DFT results

* InSc$_{4}$S$_{2}$ in Cmcm, no. 63, neutral missing S atom, 28-atom supercell: DFT-PBEsol (remark: doubtful: it relaxed to a cell whose proportions differ from the given one's by over 8%) density of states N(E) averaged over approximately E$_{F}$ ± 0.4 eV 0.690 states/eV per atom
* MoSTe in P3m1, no. 156, substitutional P on the S site (site 1 of 3), site fraction 1/12: PET-OMAD-S+D3(BJ) (machine-learned potential) substitution energy 1.18 eV
* KN$_{3}$ (potassium azide) in R-3m, no. 166, (11-20) surface plane, 8.3 Å slab: optB88-vdW theoretical band-gap energy 4.07 eV
* Zn$_{2}$AuCaGe in I4mm, no. 107, neutral Ca-on-Au antisite, 25-atom host supercell, chemical potentials taken from the elemental phases: r²SCAN+SOC formation energy E$_{f}$ 2.17 eV
* Cu3Au-type SnNi$_{3}$, substitutional Nb on the Sn site, site fraction 1/8: r²SCAN+SOC substitution energy -0.71 eV
* monoclinic Cs₄TeSSe₄ in Cm, #8: DFT-r2SCAN formation energy -1.00 eV/atom
* ordered Zr$_{0.75}$Ti$_{0.25}$Te$_{2}$ in R-3m, no. 166: rVV10 (remark: doubtful) density of states N(E) averaged over approximately E$_{F}$ ± 0.4 eV 0.402 states/eV per atom
* HgO in P3221, Co substituting for Hg, 1 in 12: PBE0 theoretical highest occupied to lowest unoccupied eigenvalue gap 2.208 eV, net μ$_{spin}$ per cell 3 Bohr magnetons, largest on-site spin moment 2.669 Bohr magnetons
* Al3PAs2 in C2/m: DFT-HSE06 atomic volume 17.4 Å³/atom
* Au$_{2}$Zr in I4/mmm, no. 139, (110) surface plane, 12.5 Å slab: DFT (LDA) (remark: doubtful: it includes the strain energy of another functional's geometry) surface energy γ 1.69 J m-2
* Ag$_{2}$Sr$_{3}$ in R-3, no. 148, substitutional Ba on the Sr site (14-fold site), 11.1% Ba-doped: DFT-HSE06 density of states N(E) averaged over approximately E$_{F}$ ± 0.4 eV 0.662 states/eV per atom
* PtNiPdSi$_{2}$ in Pmc2$_{1}$, no. 26: DFT-r2SCAN formation energy -0.48 eV/atom
* PbZnSe$_{2}$ in P4/mmm, no. 123: EV93 density of states N(E) averaged over approximately E$_{F}$ ± 0.4 eV 0.210 states/eV per atom
* TaP in I41md: HSE06+SOC theoretical highest occupied to lowest unoccupied eigenvalue gap 0.028 eV
* AgNiO$_{2}$ (silver nickelate), slab model of the (001) surface, approximately 7 Å thick, indexed in the ordered unit cell, with Cu on the outermost Ag sites: HSEsol largest on-site spin moment 1.276 Bohr magnetons
* Sn$_{6}$Ti$_{3}$S$_{6}$PSe$_{11}$ in Cm, no. 8: rVV10 density of states N(E) averaged over approximately E$_{F}$ ± 0.4 eV 0.435 states/eV per atom